DFT results

Task: estimate the r²SCAN result for Ag4Ge2Si2Y3 (Immm, orthorhombic).
Answer: states at the Fermi level 0.20 per eV per atom

Task: estimate the r²SCAN result for La6Ni2Rh (P21/c).
Answer: states at the Fermi level 0.90 per eV per atom

Q: What does r2SCAN+rVV10 give for mercury(II) selenide (P42/mnm, tetragonal)?
A: The states at the Fermi level is 0.006 per eV per atom.

Task: estimate the r²SCAN result for MgHf2C (P63/mmc).
Answer: states at the Fermi level 0.53 per eV per atom